Simulation summary

non-polar orthorhombic (Pbcn) HfO2 with S on 1.56% of the anion sites, relaxed lattice, Hf32O63S simulation cell by HSE06 on r2SCAN+rVV10 geometries (remark: not checked against measurements) → shift of the highest occupied level from its position in the polar Pca2_1 phase, using anion alignment -0.36 eV, conduction-band-minimum shift from the polar Pca21 phase's value, anion-aligned 0.01 eV
P21/c monoclinic phase of HfO2 with Y dopants on 6.25% of cation sites and P co-dopants on 6.25%, fully relaxed, single Hf28Y2P2O64 SQS by HSE06 on r2SCAN+rVV10 geometries (remark: not checked against measurements) → shift of the highest occupied level from its position in the polar Pca2_1 phase, using anion alignment -0.06 eV, conduction-band-minimum shift from the polar Pca21 phase's value, anion-aligned -0.44 eV
Sc,Mo:Hf0.5Zr0.5O2, orthorhombic Pbcn, 12.5% Sc + 6.25% Mo on cation sites, fully relaxed, single Hf13Zr13Sc4Mo2O64 SQS by HSE06 on r2SCAN+rVV10 geometries (remark: not checked against measurements) → shift of the highest occupied level from its position in the polar Pca2_1 phase, using anion alignment -0.31 eV, conduction-band-minimum shift from the polar Pca21 phase's value, anion-aligned 0.18 eV
HfO2 + 6.25 at.% K (cation basis), orthorhombic Pbca, antipolar, with 4.69% of O sites empty to balance the dopant charge, fully relaxed, single Hf30K2O61 SQS by HSE06 on r2SCAN+rVV10 geometries (remark: not checked against measurements; the polar phase is strongly distorted) → shift of the highest occupied level from its position in the polar Pca2_1 phase, using anion alignment -0.32 eV, conduction-band-minimum shift from the polar Pca21 phase's value, anion-aligned -0.38 eV
monoclinic (P21/c) Hf0.5Zr0.5O2 with S on 1.56% of the anion sites, stress-free, one quasi-random Hf16Zr16O63S cell by HSE06 on r2SCAN+rVV10 geometries (remark: not checked against measurements) → shift of the highest occupied level from its position in the polar Pca2_1 phase, using anion alignment -0.02 eV, conduction-band-minimum shift from the polar Pca21 phase's value, anion-aligned -0.20 eV
t-phase Hf0.5Zr0.5O2 (P42/nmc) anion-doped with S on 6.25% of the anion sublattice, fully relaxed, single Hf16Zr16O60S4 SQS by HSE06 on r2SCAN+rVV10 geometries (remark: not checked against measurements; the tetragonal cell is distorted, and is tetragonal only on average) → shift of the highest occupied level from its position in the polar Pca2_1 phase, using anion alignment 0.41 eV, conduction-band-minimum shift from the polar Pca21 phase's value, anion-aligned 0.15 eV
HfO2, tetragonal, S.G. P42/nmc, cation sites 3.12% Mg and 6.25% Ta, fully relaxed, single Hf29Ta2MgO64 SQS by HSE06 on r2SCAN+rVV10 geometries (remark: not checked against measurements) → shift of the highest occupied level from its position in the polar Pca2_1 phase, using anion alignment -0.18 eV, conduction-band-minimum shift from the polar Pca21 phase's value, anion-aligned 0.08 eV
HfO2, tetragonal, S.G. P42/nmc, cation sites 9.38% Sc and 9.38% V, fully relaxed, single Hf26Sc3V3O64 SQS by HSE06 on r2SCAN+rVV10 geometries (remark: not checked against measurements; the tetragonal cell is distorted, and is tetragonal only on average) → shift of the highest occupied level from its position in the polar Pca2_1 phase, using anion alignment -0.07 eV, conduction-band-minimum shift from the polar Pca21 phase's value, anion-aligned 0.53 eV
Pbca Hf0.5Zr0.5O2 with 6.25% La cation-site substitution, 1.56% compensating O-site vacancies and 3.12% uncompensated O-site vacancies, fully relaxed, single Hf15Zr15La2O61 SQS by HSE06 on r2SCAN+rVV10 geometries (remark: not checked against measurements) → shift of the highest occupied level from its position in the polar Pca2_1 phase, using anion alignment 0.12 eV, conduction-band-minimum shift from the polar Pca21 phase's value, anion-aligned 0.20 eV
orthorhombic antipolar Hf0.5Zr0.5O2 (space group No. 61, Pbca) containing magnesium on 3.12% and tantalum on 6.25% of its cation sites, fully relaxed, single Zr15Hf14Ta2MgO64 SQS by HSE06 on r2SCAN+rVV10 geometries (remark: not checked against measurements) → shift of the highest occupied level from its position in the polar Pca2_1 phase, using anion alignment -0.07 eV, conduction-band-minimum shift from the polar Pca21 phase's value, anion-aligned -0.08 eV
tetragonal (P42/nmc) Hf0.75Zr0.25O2 with Mg on 6.25% of the cation sites and compensating vacancies on 3.12% of the O sites, stress-free, one quasi-random Hf23Zr7Mg2O62 cell by HSE06 on r2SCAN+rVV10 geometries (remark: not checked against measurements; the tetragonal cell is distorted, and is tetragonal only on average) → shift of the highest occupied level from its position in the polar Pca2_1 phase, using anion alignment -0.11 eV, conduction-band-minimum shift from the polar Pca21 phase's value, anion-aligned 0.43 eV